Calculated properties

| compound | space group | method | Re(ε) at 633 nm | imaginary permittivity ε″ at 633 nm |
|---|---|---|---|---|
| Y4GeTe3 | I4/mmm | r²SCAN+rVV10 | 5.4 | 7.0 |
| ZrTaMo₂ | Imm2 | r²SCAN | -0.78 | 28 |
| SrAu₂Sn₂ | P2₁/m | r²SCAN | -6.6 | 12 |
| Ac₄Bi₂N₂S | C2/m | r²SCAN+rVV10 | 11 | 3.9 |
| LaTh₃Bi₄ | Cmmm | r²SCAN+rVV10 | 9.8 | 6.3 |
| Hf₂CoZn | P4/mmm | r²SCAN | 3.5 | 23 |
| EuAuP | P6₃/mmc | r²SCAN | 13 | 10 |
| cubic VC | - | r²SCAN | 9.8 | 21 |
| Mg₃Cu₂ | P4/mbm | r²SCAN | -27 | 12 |
| ZrNiIr₂ | P4/mmm | r²SCAN | 10 | 23 |
| YScCo₂Ge₂ | P-3m1 | r²SCAN | 1.3 | 15 |
| TbOs2Si2 | I4/mmm | r²SCAN | 0.37 | 8.4 |
| La₂Ni₅Zn₂ | R-3m | r²SCAN | -7.7 | 21 |
| Zr₃PdIn₄ | P4/mmm | r²SCAN | 1.9 | 17 |
| Li4Pt2CdZn | P-4m2 | r²SCAN | -14 | 12 |
| Sc₆GeS₅ | C2/m | r²SCAN | 2.9 | 3.9 |
| W₄Ir₅Ga | P4/mmm | r²SCAN | 5.4 | 30 |
| orthorhombic Zr₇Ni₁₀ | Cmce | r²SCAN | -1.0 | 20 |
| ZrTi₆Mo₂ | P-3m1 | r²SCAN | -4.1 | 18 |
| Magnéli phase V₅O₉ | P-1 | r²SCAN+U | 3.1 | 4.0 |
| IrGa2Al | Cmcm | r²SCAN | 7.3 | 15 |
| La₂Co | Pnma | r²SCAN | 6.6 | 25 |
| ScZrCo₄ | F-43m | r²SCAN | -2.5 | 28 |
| ZrPt₉Sb₂ | P4/mmm | r²SCAN | 14 | 30 |
| Sr₂Zn₃Ga₂ | C2/m | r²SCAN | -6.5 | 13 |
| La₂Ni₁₂Si₇ | P-6 | r²SCAN | -0.83 | 16 |
| Ca5Cu2Ga | I4/mcm | r²SCAN | -9.0 | 11 |
| CaNi5Sn3 | Cmcm | r²SCAN | -3.9 | 15 |
| Cr₆AlGe | Pm-3 | r²SCAN | 8.7 | 26 |
| Li2Ca2Ta3O10 | I4/mmm | r²SCAN | 2.1 | 0.16 |
| Ti₂Ni₂Al | P4₂/mnm | r²SCAN | -4.0 | 29 |
| BaSr2CaPd | P4/mmm | r²SCAN | -4.2 | 8.0 |